We ran RPBE on P in fcc Rh: grain-boundary diffusion, Σ9 (221)[11̄0] symmetric tilt (remark: the same calculation in r2SCAN missed its lab check) and found that its activation energy for migration of the P–vacancy pair on Rh sites along [11̄0] is 0.54 eV, its activation energy for migration of the P–vacancy pair on Rh sites along [114̄] is 1.26 eV and its barrier to phosphorus migration by an interstitial or interstitialcy mechanism along [11̄0] is 0.69 eV.